Calculated properties

PBEsol run on Pt2Au (I4/mmm), (110) surface, 9.9 Å film finished: surface energy = 1.90 J m⁻²
HSE12s+SOC run on monoclinic Ca3CuPd (P21/m, no. 11), (010)-oriented surface, 4.2 Å film (remark: doubtful: it includes the strain energy of another functional's geometry) finished: surface energy = 0.55 J m⁻²
PET-OMAD-S (machine-learned potential) run on ScVB4 (P6/mmm), (11-20) surface, 7.6 Å film finished: surface energy = 3.28 J m⁻²
BEEF-vdW run on Mg3Sc4Ru (P4/mmm), (110) surface, 4.5 Å film (remark: doubtful: it includes the strain energy of another functional's geometry) finished: surface energy = 1.16 J m⁻²
EAM (force field) run on monoclinic Co3Fe2Ni2 (C2/m, no. 12), (100)-oriented surface, 11.5 Å film finished: surface energy = 2.09 J m⁻²
PBEsol run on Ti2CuH2 (I4/mmm), (100) surface, 7.8 Å film finished: surface energy = 2.03 J m⁻²
r²SCAN run on tetragonal Bi3InTe4 (I4/mmm, no. 139), (100)-oriented surface, 6.4 Å film finished: surface energy = 0.24 J m⁻²
SevenNet-l3i5 (machine-learned potential) run on cubic MoRuVW (F-43m, no. 216), (110)-oriented surface, 8.7 Å film finished: surface energy = 2.29 J m⁻²
mBEEF run on MgHfCuZn (F-43m), (110) surface, 9.0 Å film (remark: doubtful: it includes the strain energy of another functional's geometry) finished: surface energy = 1.53 J m⁻²
r2SCAN+rVV10 run on tetragonal CrRhTi2 (P4/mmm, no. 123), (110)-oriented surface, 4.2 Å film finished: surface energy = 2.68 J m⁻²
r2SCAN+D3(BJ)-ATM run on BaAgGa3 (I4mm), (100) surface, 9.0 Å film finished: surface energy = 0.87 J m⁻²
HSE06 run on tetragonal Al4AuPd (P4/mmm, no. 123), (101)-oriented surface, 6.9 Å film (remark: doubtful: it includes the strain energy of another functional's geometry) finished: surface energy = 1.24 J m⁻²